Calculated properties

According to vdW-DF3-opt1, Pt2Cu3 (space group R-3m) (+2.4% biaxial strain in the (0001) plane) has a mean density of states in a window of roughly ±0.2 eV centred on E_F of 0.405 states/eV per atom, an E_strain of 13.46 meV atom⁻¹ and a mean in-plane normal stress in the tension-positive convention of 7.472 GPa.
According to BLYP, Ti2Ag2C (space group R-3m) has a mean density of states in a window of roughly ±0.2 eV centred on E_F of 0.550 states/eV per atom.